Calculated properties

r²SCAN with HSE06 band edges run on AlN (10-10) with a Ti2Pd3 overlayer (remark: this method failed its lab check) finished: electron barrier = 2.54 eV, hole barrier = 3.06 eV
r²SCAN+rVV10 run on Hf (0001)/matlockite-type LaOCl (001) (remark: this method failed a lab check: a work of adhesion's change between two substrates) finished: work of separation = 0.90 J/m², work of adhesion (at most twice the metal's surface energy) = 0.90 J/m², contact angle = 126 degrees
r²SCAN+rVV10 run on P63/mmc MgMoN2 (10-12) on R3m BaTiO3 (11-20) finished: work of separation = 1.50 J/m², shortest distance across = 1.93 Å, interface dipole = 0.87 eV
r2SCAN run on TiN(001)/InP(001) interface with Be substituted for In, 1.43 × 10¹⁴ atoms per square centimeter (remark: the reference site may not be converged; an idealized interface; this method failed its lab check on Si and Ge) finished: segregation energy (from the interior of InP) = -0.65 eV